Calculated properties

We ran optB88-vdW on Al4As2PSb (I-4, no. 82) (remark: doubtful: it includes the strain energy of another functional's geometry) and found that its energy of formation is -0.51 eV per atom. We ran HSE06 on MgNb2Ru3 (P4/mmm, no. 123) and found that its energy of formation is -0.50 eV per atom.